Task: estimate the DFT (r2SCAN) result for orthorhombic CoRu (Pmma, No. 51).
Answer: Co RMS displacement per axis at 0 K 0.039 Å and Ru RMS displacement per axis at 0 K 0.032 Å

Task: estimate the DFT (r2SCAN) result for Ag2MnGeS4 (I-4).
Answer: Ag RMS displacement per axis at 0 K 0.057 Å, Mn RMS displacement per axis at 0 K 0.053 Å, Ge RMS displacement per axis at 0 K 0.043 Å and S RMS displacement per axis at 0 K 0.055 Å

Task: estimate the DFT (r2SCAN) result for cubic Th3P4 (I-43d, No. 220).
Answer: Th RMS displacement per axis at 0 K 0.029 Å and P RMS displacement per axis at 0 K 0.049 Å

Task: estimate the r2SCAN+rVV10 result for monoclinic K2TcI6 (P2_1/c, No. 14).
Answer: K RMS displacement per axis at 0 K 0.075 Å, Tc RMS displacement per axis at 0 K 0.043 Å and I RMS displacement per axis at 0 K 0.050 Å